Simulation summary

## Zr₂Cu₂GeSiP₂ in P4̄m2, neutral Zr interstitial, 32-atom supercell, referenced to the pure elements
r2SCAN results
defect formation energy: 4.99 eV

## CsLiTlBi in R3m, neutral vacant Tl site, 32-atom supercell, referenced to the pure elements
HSE06 results
remark: doubtful: it includes the strain energy of another functional's geometry
defect formation energy: 0.87 eV